DFT results

the reaction MoCp2Cl2* → MoCp2Cl* + Cl* on Mo(110) precovered with 11.4 O per nm², 1.75 nm² cell by harmonic transition-state theory on rev-vdW-DF2 (remark: this method missed its lab check on clean surfaces' barriers; the layer has a lower arrangement that the search missed; the barrier may be far too high, as the path may not begin at the reactant's lowest pose; the layer rearranges into a higher form than its reference, and a lower one may exist; any barrier to entering the layer is left out; no saddle was found on the path; may be too fast, as any rise to the separated fragments isn't counted) -> base-10 logarithm of the reaction probability per incident gas molecule at 300 °C, if not blocked by the layer 0.0
the reaction Rh(CH2CHCHCH2)(Cp)* → Rh(CH2CHCHCH)(Cp)* + H* on Rh(111) precovered with 7.6 CO per nm², 1.57 nm² cell by harmonic transition-state theory on r2SCAN+rVV10//rev-vdW-DF2 (remark: the same calculation in rev-vdW-DF2 missed its lab check on clean surfaces' barriers; only an estimate, as no saddle converged; the slab's lower magnetic state isn't used; may be too fast, as any rise to the separated fragments isn't counted) -> base-10 logarithm of the reaction probability per incident gas molecule at 300 °C, if not blocked by the layer 0.0
Ir(acac)(CO)2* → Ir(CO)2* + acac* on Ir(211) with 7.7 NH nm⁻² preadsorbed, 1.82 nm² cell, acac: acetylacetonate by harmonic transition-state theory on RPBE//rev-vdW-DF2 (remark: may be too fast, as any rise to the separated fragments isn't counted) -> base-10 logarithm of the reaction probability per incident gas molecule at 300 °C, if not blocked by the layer -16.0
bond-breaking step CH3CH(CH3)OH* → CH3CH(CH3)O* + hydrogen adatom on ruthenium (0001) with a preadsorbed CO density of 9.8 nm⁻², supercell area of 1.02 nm² by harmonic transition-state theory on optB88-vdW//rev-vdW-DF2 (remark: the same calculation in rev-vdW-DF2 missed its lab check on clean surfaces' barriers; the barrier may be too high, as the path starts above the reactants' lowest state; any barrier to entering the layer is left out; may be too fast, as any rise to the separated fragments isn't counted) -> base-10 logarithm of the reaction probability per incident gas molecule at 300 °C, if not blocked by the layer -3.3